First-principles data

Formula, Space group, Case, Theory, Remark, Result
single interstitial Ag atom in a-In2O3, -, "in charge state +2, EF = (E_VBM + E_CBM)/2, averaged over the most favourable site per cell", r²SCAN+rVV10 on r²SCAN geometries, not checked against measurements; a learned potential made the glass, E_sol (ref. bulk Ag) 0.28 eV; E_sol vs. isolated Ag atom -2.89 eV
Ni2Al3, P-3m1, "Ga at the Ni position, chemical-potential range limited by precipitation of the pure elements or by vacancies forming spontaneously, without other compounds as competing phases", optB86b-vdW on r²SCAN geometries, not checked against measurements, "solution energy of Ga under Ni-rich conditions, relative to bulk Ga 1.62 eV; solution energy of Ga under Al-rich conditions, relative to bulk Ga 0.08 eV"
Nb4N3, I4/mmm, interstitial Ni, optB86b-vdW on r²SCAN geometries, not checked against measurements, "dissolution energy of Ni, referenced to bulk Ni 1.85 eV"
single interstitial W atom in a-Ru50Ti50, -, "relaxed from the largest voids, site-averaged", r²SCAN, not checked against measurements; a learned potential made the glass, "E_sol (ref. bulk W) 1.09 eV; transition-state solution energy for the easiest hop, relative to bulk tungsten 2.13 eV"
W2N, I41/amd, Mn on N's site, RPBE on r²SCAN geometries, not checked against measurements; the host's order may not be its lowest, "heat of solution of manganese (references: bulk Mn, N2) 3.97 eV"
IrO2, P42/mnm, In at the O position, r²SCAN, not checked against measurements, "heat of solution of indium (references: bulk In, O2) 5.87 eV"
Ti3SiC2, P63/mmc, Pt interstitial, r²SCAN, not checked against measurements, "dissolution energy of Pt, referenced to bulk Pt -0.16 eV"
NbN, P-6m2, Mn at the Nb position, RPBE on r²SCAN geometries, not checked against measurements, solution energy of Mn relative to bulk Mn and bulk Nb 2.07 eV
ZrSi2, Cmcm, "La at the Zr position, chemical-potential range limited by precipitation of the pure elements or by vacancies forming spontaneously, without other compounds as competing phases", optB86b-vdW on r²SCAN geometries, not checked against measurements, "solution energy of La under Zr-rich conditions, relative to bulk La 1.69 eV; solution energy of La under Si-rich conditions, relative to bulk La -0.32 eV"
TiC, Fm-3m, Os at the C position, r²SCAN, not checked against measurements, "defect formation energy of dissolved Os, carbon chemical potential from diamond, Os from its bulk 7.12 eV"
an extra Ni atom in amorphous AlN, -, "charge -1, Fermi level at mid-gap, mean over cells' lowest sites", HSE06 on r²SCAN geometries, not checked against measurements; a learned potential made the glass; charge or spin leaves the guest in some cells, E_sol vs. isolated Ni atom -1.45 eV
RuTi, Pm-3m, "Os on Ti's site, rich limits set by the pure elements or spontaneous vacancies, ignoring other compounds", PBEsol on r²SCAN geometries, not checked against measurements; may not be converged with the cell's size, "solution energy of Os under Ru-rich conditions, relative to bulk Os 1.40 eV; solution energy of Os under Ti-rich conditions, relative to bulk Os 2.91 eV"
Ta2C, P-3m1, "Pt at the C position, chemical-potential range limited by precipitation of the pure elements or by vacancies forming spontaneously, without other compounds as competing phases", PBEsol on r²SCAN geometries, not checked against measurements, "solution energy of Pt under Ta-rich conditions, relative to bulk Pt 4.37 eV; solution energy of Pt under C-rich conditions, relative to bulk Pt 6.37 eV"
TaC, Fm-3m, Cr at the Ta position, r²SCAN, not checked against measurements, solution energy of Cr relative to bulk Cr and bulk Ta 1.45 eV
Mo3Al, Pm-3n, "In on Mo's site, rich limits set by the pure elements or spontaneous vacancies, ignoring other compounds", r²SCAN, not checked against measurements, "solution energy of In under Mo-rich conditions, relative to bulk In 2.32 eV; solution energy of In under Al-rich conditions, relative to bulk In 1.98 eV"
single interstitial Ga atom in a-LaAlO3, -, "in charge state +3, EF = (E_VBM + E_CBM)/2, averaged over the most favourable site per cell", r²SCAN+rVV10 on r²SCAN geometries, not checked against measurements; a learned potential made the glass; the glass settled further in some cells, E_sol (ref. bulk Ga) -0.20 eV; E_sol vs. isolated Ga atom -3.23 eV